Computed values

| Crystal | Case | Theory | Remark | Result |
|---|---|---|---|---|
| aniline adsorbed on Ge(110), with one H on each top Ge atom | coverage 0.74 per nm², intact | r²SCAN+rVV10 | - | deformation energy of the surface 0.01 eV; deformation energy of the adsorbate 0.00 eV; interaction energy of the deformed adsorbate and surface -0.50 eV; nonlocal dispersion term of the adsorption energy -0.30 eV |
| clean amorphous Al2O3 with adsorbed OH | molecular adsorption, coverage 0.90 nm⁻² | r²SCAN+rVV10 | one small patch, and a learned potential made the glass; a bond of the surface opens | deformation energy of the surface 4.23 eV; deformation energy of the adsorbate 0.01 eV; interaction energy of the deformed adsorbate and surface -6.50 eV; nonlocal dispersion term of the adsorption energy -0.09 eV; zero-point energy change on adsorption 0.16 eV; highest harmonic wavenumber of the adsorbate 3871 cm-1 |
| MgCp2 adsorbed on Si(100)-(2×1), with one F on each dimer atom | molecular adsorption, coverage 0.85 nm⁻² | r²SCAN+rVV10 | - | deformation energy of the surface 0.01 eV; deformation energy of the adsorbate 0.00 eV; interaction energy of the deformed adsorbate and surface -0.41 eV; nonlocal dispersion term of the adsorption energy -0.37 eV |
| NO on hydroxylated bixbyite In2O3(111) with 3.4 bridging OH per nm² | molecular adsorption, coverage 0.56 nm⁻² | r²SCAN+rVV10 | - | deformation energy of the surface 0.05 eV; deformation energy of the adsorbate 0.00 eV; interaction energy of the deformed adsorbate and surface -0.47 eV; nonlocal dispersion term of the adsorption energy -0.13 eV; zero-point energy change on adsorption 0.04 eV; highest harmonic wavenumber of the adsorbate 1869 cm-1 |
| SiH2Cl2 on unpassivated GaSb(110) | molecular adsorption, coverage 0.63 nm⁻² | r²SCAN+rVV10 | at best metastable, as a reacted form is lower in r2SCAN+rVV10 | deformation energy of the surface 0.02 eV; deformation energy of the adsorbate 0.01 eV; interaction energy of the deformed adsorbate and surface -0.49 eV; nonlocal dispersion term of the adsorption energy -0.26 eV; zero-point energy change on adsorption 0.01 eV; highest harmonic wavenumber of the adsorbate 2296 cm-1 |
| AsH3 adsorbed on hydroxylated monoclinic HfO2(-111), with 2.3 terminal OH, 2.3 bridging OH and 2.3 H2O per nm² | coverage 0.76 per nm², intact | r²SCAN+rVV10 | - | deformation energy of the surface 0.08 eV; deformation energy of the adsorbate 0.03 eV; interaction energy of the deformed adsorbate and surface -0.66 eV; nonlocal dispersion term of the adsorption energy -0.23 eV; zero-point energy change on adsorption 0.05 eV; highest harmonic wavenumber of the adsorbate 2257 cm-1 |
| HNMe2 adsorbed on AlN(0001), with three F for every four top Al atoms | molecular adsorption, coverage 1.00 nm⁻² | r²SCAN+rVV10 | the slab has an unscreened polarization field; a bond of the surface opens | deformation energy of the surface 1.18 eV; deformation energy of the adsorbate 0.15 eV; interaction energy of the deformed adsorbate and surface -3.98 eV; nonlocal dispersion term of the adsorption energy -0.30 eV |
| MoCl5 adsorbed on bare Ni(111) | coverage 1.20 per nm², intact | r²SCAN+rVV10 | - | deformation energy of the surface 0.22 eV; deformation energy of the adsorbate 2.38 eV; interaction energy of the deformed adsorbate and surface -7.40 eV; nonlocal dispersion term of the adsorption energy -0.89 eV; zero-point energy change on adsorption 0.00 eV; highest harmonic wavenumber of the adsorbate 359 cm-1 |
| SiMe3Cl adsorbed on β-Si3N4(0001) with 6.0 Si-H and 6.0 NH per nm² | molecular adsorption, coverage 0.67 nm⁻² | r²SCAN+rVV10 | - | deformation energy of the surface 0.01 eV; deformation energy of the adsorbate 0.01 eV; interaction energy of the deformed adsorbate and surface -0.50 eV; nonlocal dispersion term of the adsorption energy -0.29 eV |
| dicobalt hexacarbonyl tert-butylacetylene adsorbed on bare Si0.5Ge0.5(100), with buckled dimers (p(2×2)) | molecular adsorption, coverage 0.41 nm⁻² | r²SCAN+rVV10 | partly dissociated, with a bond stretched by over 18%; one random arrangement of the alloy | deformation energy of the surface 1.16 eV; deformation energy of the adsorbate 4.77 eV; interaction energy of the deformed adsorbate and surface -8.73 eV; nonlocal dispersion term of the adsorption energy -0.90 eV |
| PH3 adsorbed on GaN(10-10), with one NH2 on each top Ga and one H on each top N | coverage 1.01 per nm², intact | r²SCAN+rVV10 | - | deformation energy of the surface 0.00 eV; deformation energy of the adsorbate 0.00 eV; interaction energy of the deformed adsorbate and surface -0.27 eV; nonlocal dispersion term of the adsorption energy -0.15 eV; zero-point energy change on adsorption 0.04 eV; highest harmonic wavenumber of the adsorbate 2398 cm-1 |